When substitutional O on the As site (O_{As}) in zinc-blende gallium arsenide (space group F4̄3m) (charge 0, spin 1/2, about C3v symmetry, nucleus: As with 4 Ga at 2.45 to 2.46 Å, 10.08 Å from the atom with the most spin, mean of 3 alike) is calculated with DD-PBE0 on HSE06 geometries (remark: this charge is never the stable one; the sign means little, as η is near 1), the quadrupole coupling constant e²qQ/h of ⁷⁵As is -2.32 MHz.